First-principles data

formula, space group, system, functional, remark, result
Fr2AsCl5, "I4mm, tetragonal", "+1.5% biaxial strain in (001), no Poisson relaxation", DFT (r2SCAN), -, static dielectric constant 6.9
Si7C, P-4m2, at 15 GPa, DFT (r2SCAN), -, volume 15.6 Å³ per atom
Li4OBr2, "I4/mmm, tetragonal", +0.75% [110] uniaxial strain, DD-RSH-CAM, -, calculated smallest direct gap 7.832 eV
Rb2TiCl4Br2, "I4/mmm, tetragonal", "(001) biaxial strain, ε = +0.8%", DFT-PBEsol, without LO-TO splitting, highest zone-center phonon 330 cm⁻¹
Sn3SeS5, "P3m1, trigonal", "(0001) biaxial strain, ε = +0.75%", rVV10, -, "energy relative to the unstrained cell 1.034 meV/atom; mean in-plane stress, positive in tension 0.904 GPa"
kesterite Cu2CdGeSe4, I-4, -, PBEsol+D3, -, volume 22.1 Å³ per atom
W3Nb, "Cmcm, orthorhombic", -, DFT-PBEsol, -, lowest optical phonon at the zone centre (negative if imaginary) 145.1 cm⁻¹; electron-phonon coupling constant λ 0.194; electrons' mean free path at 300 K 23.63 nm
Ag3Sb, "Pmmn, orthorhombic", "+2.25% biaxial strain in (010), no Poisson relaxation", HISS+SOC, -, "density of states within about 0.2 eV of the Fermi level 0.115 states/eV per atom; energy relative to the unstrained cell 9.723 meV/atom; mean in-plane stress, positive in tension 3.300 GPa"
HfSSe, P3m1, -, rVV10, without LO-TO splitting, highest zone-center phonon 307 cm⁻¹
WO2, "Fm-3m, cubic", "(001) biaxial strain, ε = +1%", DFT (r2SCAN), without LO-TO splitting, highest zone-center phonon 586 cm⁻¹
PbCd4Te2Se3, "Cm, monoclinic", -, PET-MAD-S 1.6+D3(BJ) (machine-learned potential), -, formation energy -0.59 eV per atom
In3AlAs2Sb2, "Cmm2, orthorhombic", "+1% strain along [010], no Poisson relaxation", DFT (r2SCAN), without LO-TO splitting, highest zone-center phonon 305 cm⁻¹